DFT results

Formula  Case  Theory  Remark  Nearest surface Mo distance from adsorbate N [Å]  Length of the longest N-H bond within the adsorbed species [Å]  r(N–N) within the adsorbate [Å]
N$_{2}$H$_{4}$ adsorbed on the Mo(110) surface with 2.3 preadsorbed acetylacetonate ligands per nm²  1.75 nm² cell, acac: acetylacetonate  rev-vdW-DF2  the layer has a lower arrangement that the search missed  2.27  1.04  1.46